rhombohedral Sc4RhPd2Ga intermetallic in No. 166, (10-10) surface, 4.0-Å-thick slab; r2SCAN+SOC (remark: doubtful: it includes the strain energy of another functional's geometry); surface formation energy: 1.52 J m⁻²